| Formula | Case | Method | Remark | Result |
|---|---|---|---|---|
| H2O adsorbed on bare ZrN(100) | coverage 0.73 per nm², intact | rev-vdW-DF2 | the program warned about an electronic state | shortest adsorbate–surface O–Zr distance 2.43 Å |
| OH adsorbed on hydroxylated monoclinic ZrO2(-111), with 4.5 bridging OH per nm² | coverage 0.75 per nm², intact | r²SCAN+rVV10 | - | shortest adsorbate–surface O–Zr distance 2.35 Å; maximum adsorption-induced O–H bond length change -0.003 Å |